{"compound": "clean Ru(0001) vs. a-Si3N4 bearing 4.3 NH2/nm² and 4.3 NH/nm²", "system": "initial uptake of bis(ethylcyclopentadienyl)ruthenium after the inhibitor trimethoxy(propyl)silane (100 Pa; a full layer wherever it stays), 10 Pa precursor partial pressure", "method": "transition-state theory on rev-vdW-DF2//r2SCAN+rVV10 (no better than guessing on published processes)", "remark": "this method missed its lab check on sticking probabilities; first steps on ideal surfaces, not a film's selectivity; one patch of a glass that a learned potential made; the slab has a lower form; this approach missed its lab check on selectivity; uptake on Ru(0001) is rough; uptake on Si3N4 is rough", "log10 of the uptake rate ratio of Ru(0001) to Si3N4 at 150 °C": 5.7, "log10 of the uptake rate ratio of Ru(0001) to Si3N4 at 250 °C": 4.6, "log10 of the uptake rate ratio of Ru(0001) to Si3N4 at 350 °C": 3.8}